DFT results

r2SCAN+U and HSE06 gives CaTi4O8 in P-1 a wavenumber ν̃ of the most intense IR line of 321 cm-1, an infrared intensity I_IR of the strongest IR-active phonon of 2261 km/mol, a total intensity of the IR-active modes of 14315 km/mol and a highest polar LO phonon frequency of 779 cm-1.

r2SCAN predicts that weberite-type La3TaO7 has a wavenumber ν̃ of the most intense IR line of 241 cm-1, an infrared intensity I_IR of the strongest IR-active phonon of 2291 km/mol, a total intensity of the IR-active modes of 13216 km/mol and a highest polar LO phonon frequency of 650 cm-1.

r2SCAN gives Ba4Zr3O10 in I4/mmm a wavenumber ν̃ of the most intense IR line of 500 cm-1, an infrared intensity I_IR of the strongest IR-active phonon of 4369 km/mol, a total intensity of the IR-active modes of 21104 km/mol and a highest polar LO phonon frequency of 685 cm-1.

PBEsol+U predicts that Sr5Ti5O13 in P-1 has a wavenumber ν̃ of the most intense IR line of 541 cm-1, an infrared intensity I_IR of the strongest IR-active phonon of 4902 km/mol, a total intensity of the IR-active modes of 47733 km/mol and a highest polar LO phonon frequency of 745 cm-1.

r2SCAN gives CsC4O3N2H4I in P-1 a wavenumber ν̃ of the most intense IR line of 3189 cm-1, an infrared intensity I_IR of the strongest IR-active phonon of 3163 km/mol, a total intensity of the IR-active modes of 9529 km/mol and a highest polar LO phonon frequency of 3235 cm-1.

r2SCAN gives Ba2WO5 in Pnma a wavenumber ν̃ of the most intense IR line of 35 cm-1, an infrared intensity I_IR of the strongest IR-active phonon of 2017 km/mol, a total intensity of the IR-active modes of 8101 km/mol and a highest polar LO phonon frequency of 846 cm-1.

r2SCAN gives BaSr2(PO4)2 in R-3m a wavenumber ν̃ of the most intense IR line of 1002 cm-1, an infrared intensity I_IR of the strongest IR-active phonon of 3465 km/mol, a total intensity of the IR-active modes of 7959 km/mol and a highest polar LO phonon frequency of 1108 cm-1.

r2SCAN gives Y2ScAlO6 in P21/c a wavenumber ν̃ of the most intense IR line of 452 cm-1, an infrared intensity I_IR of the strongest IR-active phonon of 1087 km/mol, a total intensity of the IR-active modes of 9580 km/mol and a highest polar LO phonon frequency of 721 cm-1.

r2SCAN predicts that Pr3Si6N11 in P4bm has a wavenumber ν̃ of the most intense IR line of 842 cm-1, an infrared intensity I_IR of the strongest IR-active phonon of 4236 km/mol, a total intensity of the IR-active modes of 26437 km/mol and a highest polar LO phonon frequency of 1181 cm-1.

r2SCAN+rVV10 and r2SCAN gives N2O3 in P212121 a wavenumber ν̃ of the most intense IR line of 1944 cm-1, an infrared intensity I_IR of the strongest IR-active phonon of 548 km/mol, a total intensity of the IR-active modes of 2288 km/mol and a highest polar LO phonon frequency of 1979 cm-1.

r2SCAN predicts that Ba3Pb2(BO3)3Br in C2221 has a wavenumber ν̃ of the most intense IR line of 1264 cm-1, an infrared intensity I_IR of the strongest IR-active phonon of 1806 km/mol, a total intensity of the IR-active modes of 13879 km/mol and a highest polar LO phonon frequency of 1311 cm-1.

r2SCAN+U and HSE06 predicts that MgCoCr4O8 in F-43m has a wavenumber ν̃ of the most intense IR line of 476 cm-1, an infrared intensity I_IR of the strongest IR-active phonon of 6247 km/mol, a total intensity of the IR-active modes of 9351 km/mol and a highest polar LO phonon frequency of 728 cm-1.